Simulation summary

At the r2SCAN meta-GGA level, MnSc3S6 in R3 shows a nearest-neighbour bond length d(Mn–S) of 2.46 Å and a nearest-neighbour bond length d(Sc–S) of 2.54 Å.
At the r²SCAN+rVV10 level, Rb6ScS4 in P63mc shows a N(E_F) of 0.12 per eV per atom.